Simulation summary

Crystal & Symmetry & Case & Functional & Remark & Result \\
\hline
Ir5Pt & Cmmm & +2% biaxial strain in the (001) plane, other dimensions held & r2SCAN meta-GGA & - & lowest zone-center optical phonon frequency (negative if imaginary) 88.93 cm⁻¹ \\
CaMgAsCl & R-3m & - & r2SCAN+D3(BJ) & - & lowest zone-center optical phonon frequency (negative if imaginary) 74.14 cm⁻¹ \\
Ag1 F6 Ga1 Rb2 & P-3m1, trigonal & - & PET-MAD-S 1.6 (machine-learned potential) & - & lowest zone-center optical phonon frequency (negative if imaginary) 50.00 cm⁻¹ \\
Ag2 Pb1 Te4 Zn1 & I-42m, tetragonal & 1 GPa & DFT (PBEsol) & - & lowest zone-center optical phonon frequency (negative if imaginary) 29.18 cm⁻¹ \\
SrNi2Si2 & I4/mmm & -3.6% biaxial strain in the (001) plane, other dimensions held & HSE06 hybrid DFT & - & lowest zone-center optical phonon frequency (negative if imaginary) 141.3 cm⁻¹ \\
Mo1 S3 & Imma, orthorhombic & +2% (001) biaxial strain & DFT (PBEsol) & - & lowest zone-center optical phonon frequency (negative if imaginary) -87.94 cm⁻¹ \\
MgGeTeO6 & P312 & - & DFT (PBEsol) & - & lowest zone-center optical phonon frequency (negative if imaginary) 148.4 cm⁻¹; relative permittivity ε$_{r}$ (electronic contribution, averaged over directions) 3.788; orientationally averaged refractive index in the long-wavelength limit 1.946; optical birefringence (extraordinary minus ordinary) -0.212 \\
La2Pt2Hg & Immm & on the lattice of La2Pt2Zn & SevenNet-0 (machine-learned potential) & doubtful: it relaxed to a cell whose proportions differ from the given one's by over 8% & lowest zone-center optical phonon frequency (negative if imaginary) 28.79 cm⁻¹ \\